First-principles data

| Crystal | Symmetry | Functional | Static refractive index n(0) | ε∞ | Index of refraction at 589 nm | Long-wavelength Δn | Birefringence Δn at 589 nm | Direct absorption onset at α = 1 μm⁻¹ [eV] |
|---|---|---|---|---|---|---|---|---|
| AuScS₂ | C2/m, #12 | r2SCAN shifted to the HSE06 gap | 2.69 | 7.21 | 3.01 | 0.363 | 0.578 | 2.40 |
| AgIn₅S₈ | P-42m, #111 | r2SCAN+rVV10 shifted to the HSE06 gap | 2.41 | 5.80 | 2.64 | 0.038 | 0.171 | 1.89 |